DFT results

formula & space group & method & reflectance trough wavelength [nm] & reflectance at the local minimum of the reflection spectrum [%] \\
\hline
TaRu₂Pt & No. 123 & r2SCAN meta-GGA & 740 & 53 \\
Cu₂GeSeS₂ & No. 44 & r2SCAN meta-GGA & 540 & 27 \\
TmIr₃B₂ & No. 191 & r2SCAN meta-GGA & 670 & 51 \\
Y₅RuAu₄ & No. 123 & r2SCAN meta-GGA & 410 & 30 \\
SrCaGaSn & No. 38 & r2SCAN meta-GGA & 570 & 43 \\
La2Pt4Ge3P & Pm & r2SCAN meta-GGA & 550 & 39 \\
SrCaAgTe₃ & No. 63 & r²SCAN+rVV10 & 700 & 6 \\
4H-NbSe2 & P-6m2 & r²SCAN+rVV10 & 690 & 32 \\
HfTi₂Ir₃ & No. 123 & r2SCAN meta-GGA & 720 & 51 \\
Y₄BiSe₃ & No. 65 & r²SCAN+rVV10 & 510 & 22 \\
TiTaSnC & No. 187 & r2SCAN meta-GGA & 550 & 43 \\
Pd₃Pb₂Te₂ & No. 59 & r2SCAN meta-GGA & 570 & 46 \\
La₂RhAg & No. 166 & r2SCAN meta-GGA & 420 & 44 \\
Ca₂Pd₃Sn₂ & No. 160 & r2SCAN meta-GGA & 630 & 38 \\
Li₂ZrSnSe₄ & No. 10 & r2SCAN meta-GGA & 510 & 24 \\
Ca₅Ni₄ & No. 12 & r2SCAN meta-GGA & 540 & 50 \\
CrRh2Pd & P4/mmm & r2SCAN meta-GGA & 480 & 66 \\
Y6BSe3S2 & C2/m & r2SCAN meta-GGA & 500 & 19 \\
Ca6Au5Zn & Immm & r2SCAN meta-GGA & 500 & 33 \\
CaNi₄AsP₂ & No. 123 & r2SCAN meta-GGA & 570 & 38 \\
ordered Ba₀.₇₅Sr₀.₂₅Zn & No. 123 & r2SCAN meta-GGA & 660 & 54 \\
ZrNi₂ & No. 227 & r2SCAN meta-GGA & 470 & 51 \\
Y₂Al₃Ge & No. 25 & r2SCAN meta-GGA & 440 & 48 \\
TiPt3Zn2 & P-3m1 & r2SCAN meta-GGA & 470 & 41 \\